DFT results

At the HSEsol level, PdSe2Br6 [C2/m] shows a volume of 35.2 Å³/atom.
At the r2SCAN+U level, CsFe3O6 [P312] shows a volume of 16.1 Å³/atom.